DFT results

Calculations on LaMn2Ge2 in I4/mmm with r2SCAN yield a volume of 20 Å³ per atom.
In experiments on CoS2 (Pa-3), the bulk modulus is 118.3 GPa (cattierite, single crystal, linear P-V fit to 3.6 GPa, static compression). Calculations on CoS2 in Pa-3 with r2SCAN yield a logarithmic volume derivative of the magnetic moment of 0.83 and a bulk modulus −V(∂P/∂V) of 117 GPa.
Calculations on CuAu5Bi4 in I4 with r2SCAN yield a 3d orbital population per Cu atom (occupied states) of 9.8, an occupied Cu 3d band center relative to the Fermi level of -2.79 eV, a 5d orbital population per Au atom (occupied states) of 9.7, an occupied Au 5d band center relative to the Fermi level of -4.67 eV, a 6s orbital population per Bi atom (occupied states) of 1.9 and an occupied Bi 6s band center relative to the Fermi level of -11.04 eV.
With r2SCAN, we obtain for Ti6ZnGa2 in C2/m a volume-normalized absorption cross section of a small nanosphere in water (400–700 nm) of 13 μm²/μm³ and a volume-normalized absorption cross section of a small nanosphere in water (700–1350 nm) of 4.8 μm²/μm³.